First-principles data

crystal & symmetry & theory & root-mean-square displacement of Ni along one axis at 298 K [angstrom] & root-mean-square displacement of Te along one axis at 298 K [angstrom] & root-mean-square displacement of O along one axis at 298 K [angstrom] \\
\hline
Ni2Te3O8 & C2/c, No. 15 & r2SCAN+U & 0.079 & 0.079 & 0.095 \\